Simulation summary

formula & symmetry & system & method & result \\
\hline
orthorhombic CuPd3Ba4 & #25 & Li_Pd (site 1 of 3), 1 of 12 replaced & GGA-PBEsol & DOS within ~0.4 eV of EF 0.542 states/eV per atom \\
trigonal Hf6CO2 & #162 & - & GGA-PBEsol & DOS within ~0.4 eV of EF 0.728 states/eV per atom; polycrystalline shear modulus in the Voigt-Reuss-Hill approximation 84.76 GPa; VRH Young's modulus 220.0 GPa; C11 303.8 GPa; C12 121.9 GPa; C13 117.8 GPa \\
tetragonal V2Ti2GeSi & #99 & - & HSE & DOS within ~0.4 eV of EF 0.426 states/eV per atom \\
hexagonal SnCu3 & #194 & Ru_Cu, 1 of 18 replaced & GGA-PBEsol & DOS within ~0.4 eV of EF 0.340 states/eV per atom \\